Calculated properties

With LAK on r²SCAN geometries, we obtain for an H atom (of a hydroxyl; nearest O at 0.975 and 1.99 Å; its O has Zn at 2.11 Å (which has 4 O), In at 2.24 Å (5 O), Zn at 2.25 Å (4 O)) at interstitial H (charge +1; as a hydroxyl; nearest metals Zn at 2.4 Å, Zn at 2.4 Å, Ga at 2.7 Å, In at 2.9 Å and Zn at 3.4 Å) in reduced-density amorphous InGaZnO4 (ρ = 4.75 g cm⁻³) (remark: such values missed their lab check, which had only other elements; a learned potential made the glass) a ²H QCC (C_Q) of 0.270 MHz and a η (EFG) of 0.06.